amorphous Ga-Zn oxide (Ga:Zn = 1:1), O atom (neighbours Ga at 1.92 Å (which has 4 O), Ga at 1.96 Å (3 O), Zn at 1.97 Å (4 O), Zn at 2.07 Å (4 O); 3.31 Å from the defect) at an O vacancy (charge +1; the missing O was bonded to 2 Ga and 1 Zn; nearest metals Ga at 1.9 Å, Zn at 1.9 Å, Ga at 2.5 Å, Zn at 3.0 Å and Ga at 3.4 Å) by LAK on r2SCAN geometries (remark: not checked against measurements; a learned potential made the glass; this form is never the stable one in HSE06) → ¹⁷O Fermi contact term -57.2 MHz, smallest-magnitude principal component of the oxygen-17 hyperfine interaction -46.8 MHz, intermediate-magnitude ¹⁷O A-tensor principal component -46.9 MHz, principal ¹⁷O hyperfine coupling constant of largest magnitude -77.8 MHz